DFT results

Within r2SCAN on HSE06 geometries, a substitutional Au impurity adjacent to a substitutional Ga impurity in Si-I (q = 0, S = 1, approx. C3v) (remark: the ground state is unsure) is found to have a total net spin on gold atoms of 0.31 electrons, a total net spin on gallium atoms of 0.02 electrons and a total net spin on silicon atoms of 1.66 electrons.